crystal & case & method & remark & result \\
\hline
the reaction Ru(acac)* → Ru(CH3C(O)CC(CH3)O)* + H* on Al-terminated RuAl(100) & acac: acetylacetonate & RPBE//rev-vdW-DF2 & the barrier may be too low, as DFT didn't follow the whole path & ETS − EIS, with the adsorbed reactant as initial state 1.36 eV \\
surface reaction C2H2_ads → CHC_ads + H_ads on single-crystal Ru(10-15) & - & optB88-vdW//rev-vdW-DF2 & the same calculation in rev-vdW-DF2 missed its lab check & ETS − EIS, with the adsorbed reactant as initial state 0.16 eV; transition-state energy referenced to the vapour-phase reactant -2.93 eV \\
the reaction cyclo[CH2CH2CH2CHCHCH]* → chd* + H* on Mo(110) & chd: 1,3-cyclohexadiene & optB88-vdW//rev-vdW-DF2 & the same calculation in rev-vdW-DF2 missed its lab check & ETS − EIS, with the adsorbed reactant as initial state 0.38 eV \\
surface reaction Rh(CH2CHCH2)_ads → Rh(CH2CHCH)_ads + H_ads on single-crystal Rh(211) & - & r2SCAN+rVV10//rev-vdW-DF2 & the same calculation in rev-vdW-DF2 missed its lab check; the slab's lower magnetic state isn't used & ETS − EIS, with the adsorbed reactant as initial state 0.47 eV \\
CH3NH* -> CH2NH* + H* on γ-TiAl(110) with Al termination & - & r2SCAN+rVV10//rev-vdW-DF2 & the same calculation in rev-vdW-DF2 missed its lab check; the slab's lower magnetic state isn't used & ETS − EIS, with the adsorbed reactant as initial state 1.52 eV \\
CH2N(ads) → HCN(ads) + H(ads) on NiAl(110) with mixed Al/Ni termination & - & r2SCAN+rVV10//rev-vdW-DF2 & the same calculation in rev-vdW-DF2 missed its lab check & ETS − EIS, with the adsorbed reactant as initial state 1.22 eV \\
dissociation step *COH → *OH + *C on the (100) facet of CoSi terminated by both Co and Si & - & r2SCAN+rVV10//rev-vdW-DF2 & the same calculation in rev-vdW-DF2 missed its lab check; the slab's lower magnetic state isn't used & ETS − EIS, with the adsorbed reactant as initial state 1.01 eV \\
CH3Cl(ads) → CH3(ads) + Cl(ads) on CoSi2(110) with mixed Co/Si termination & - & optB88-vdW//rev-vdW-DF2 & the same calculation in rev-vdW-DF2 missed its lab check & ETS − EIS, with the adsorbed reactant as initial state 1.09 eV; transition-state energy referenced to the vapour-phase reactant 0.50 eV \\